TiSi$_{2}$O$_{6}$ in non-crystalline form, one Xe atom, at one cell's bottleneck, in a ring of 2 Ti, 4 Si and 6 O atoms, centred 1.86 Å from the nearest atom of the undisturbed glass, closest contact Xe to O 2.79 Å
functional: r²SCAN+rVV10
remark: a learned potential made the glass
hopping distance for the barrier crossing: 6.4 Å
maximum net displacement of a glass atom in the jump over the barrier: 0.8 Å
single-jump E$_{a}$ from the less stable side (coarser settings): 1.51 eV
E$_{m}$ of that single hop from its lower-energy site (coarser settings): 3.41 eV